With HSE06, we obtain for C on O's site next to Y on Zr's site in monoclinic ZrO2 (P21/c) (charge +2, spin 1/2, on the O site with 3 Zr at a mean 2.09 Å, about C1 symmetry, nucleus: Zr with 6 O at 2.07 to 2.24 Å and 1 C at 2.31 Å, 2.31 Å from the atom with the most spin) (remark: the isotropic part lacks core polarization) an axial ⁹¹Zr hyperfine coupling b (A∥ = a + 2b) of -12.5 MHz.
Calculations on the ligand transfer F* + GaCl3 → Cl* + GaFCl2, which hands Cl to a top Al atom (originally bonded to 2 O and 2 F) on fluorinated alpha-Al2O3(0001), 10.2 F/nm² (1.37 nm² cell) with transition-state theory on r²SCAN+rVV10 (remark: this method missed its lab check on barriers; a higher saddle may lie on the way; the products lie above the transition state; the starting site has a lower form) yield a log10 of the rate constant of crossing the barrier in s⁻¹ (from the adsorbed state, 150 °C) of 7.0, a log10 of the rate constant of crossing the barrier in s⁻¹ (from the adsorbed state, 250 °C) of 8.0 and a log10 of the rate constant of crossing the barrier in s⁻¹ (from the adsorbed state, 350 °C) of 8.7.